| compound | space group | system | method | computed gap between the highest occupied and lowest unoccupied levels [eV] |
|---|---|---|---|---|
| rhombohedral CdGaSbSe | R3m | substitutional Ag on the Cd site (AgCd), 14.3% Ag | DFT (PBEsol) | 0.000 |